rVV10 run on silicon monotelluride (space group R3̄m) finished: mean atomic volume = 26.8 Å^3/atom